{"compound": "zinc-blende ZnSe", "space_group": "F-43m", "system": "Al on Zn's site, charge +1, atom: Zn with 4 Se at 2.44 to 2.51 Å, 4.0 Å from the defect", "method": "PBEsol ΔSCF on r2SCAN geometries", "remark": "such values missed their lab check, which had only other elements", "core-level Zn 2p binding-energy shift (relative to the perfect crystal) [eV]": 0.37}
{"compound": "second transition state in the aqueous cleavage of the Si-O bond of Si(C(CH3)3)(OH)2-OSiH3 (a cluster model of a low-k film or a silane's monolayer) by HF with H3O⁺", "system": "3 further explicit waters, etchant at 1 mol/L, its parts already together, associative path; at this point: H transfer", "method": "B3LYP-D4/C-PCM", "Si-O distance (bond to the leaving group) [Å]": 1.826, "magnitude of the imaginary frequency [cm-1]": 324}
{"compound": "sixth intermediate in the aqueous oxidation of the Cd-Te bond of Cd(OH)(H2O)2-TeH (a cluster model of CdTe) by H2O2", "system": "3 further explicit waters, etchant at 1 mol/L, multistep oxidation; at this point: with the bond whole and a new group other than water on the metal after the oxidant has split", "method": "B3LYP-D4/C-PCM", "Cd-Te distance (bond to the leaving group) [Å]": 2.849}
{"compound": "(101)-oriented α-cristobalite SiO2 with a single-silanol surface concentration of 4.9 × 10¹⁴ cm⁻²", "system": "O atom (in C6H13O3V; bonded to C and V; accepting an H bond from O) of the adsorbed product of the step O-VO(OiPr)2* + H → O-VO(OiPr)(OCMe2)* + H2 (earlier: VO(OiPr)3 binds at O-H and loses OiPr as iPrOH), coverage 0.61 per nm²", "method": "HSE06 ΔSCF on r2SCAN+rVV10 geometries", "remark": "its lab check passed, but had no case like this; the product may have lower forms", "core-level O 1s binding energy (from the vacuum level of the adsorbate-free surface, calibrated to one measured line) [eV]": 536.21, "core-level O 1s binding-energy shift (relative to the substrate's own line) [eV]": -1.74}
{"compound": "diamond(111), with one H on each top C atom, after adsorbing 2.3 O per nm²", "system": "reaction H2O(g) → O(surface) + H2(g), 0.88 nm² cell", "method": "RPBE//r2SCAN+rVV10", "remark": "r2SCAN+rVV10 missed its lab check on metals", "mean reaction energy (from zero up to this coverage) [eV]": 1.12}
{"compound": "amorphous In-Ga-Zn oxide (In:Ga:Zn = 1:3:6)", "system": "O atom (neighbours Ga at 1.79 Å (which has 4 O), Zn at 1.91 Å (4 O), Zn at 1.94 Å (4 O)), defect-free, quenched sample 6", "method": "r2SCAN meta-GGA", "remark": "not checked against measurements; a learned potential made the glass", "initial-state O 1s binding-energy shift (relative to its element's mean in the defect-free film) [eV]": -0.01}
{"compound": "MgO (magnesium monoxide)", "space_group": "No. 225", "system": "osmium substitutional on magnesium, charge 0, atom: Mg with 6 O at 2.10 to 2.11 Å, 3.0 Å from the defect", "method": "r2SCAN meta-GGA", "Bader charge of Mg (ground state) [e]": 1.67, "change in the Bader charge of Mg (from the perfect crystal) [e]": 0.00}
{"compound": "InGaZnO4 in a low-density amorphous state at 5.24 g/cm³", "system": "O atom (bonded to 2 In and 1 Ga; 2.96 Å from the defect) at an O vacancy with one H 2.6 Å away (charge -1; as H on metal; the missing O was bonded to 2 In and 2 Zn; the metals nearest to the vacant site are In at 1.6 Å, In at 2.0 Å, Zn at 2.2 Å, Zn at 2.3 Å and Ga at 3.4 Å)", "method": "r2SCAN meta-GGA", "remark": "not checked against measurements; a learned potential made the glass; metals trap two of the electrons, and in HSE06 such forms are almost never as stable as charge +1; without the cell's charged background, about 0.2 eV higher per unit of positive charge; with the core hole its sign may differ", "initial-state O 1s binding-energy shift (relative to its element's mean in the defect-free film) [eV]": -0.07, "initial-state O 1s binding-energy shift (relative to the same atom without the defect) [eV]": -0.07}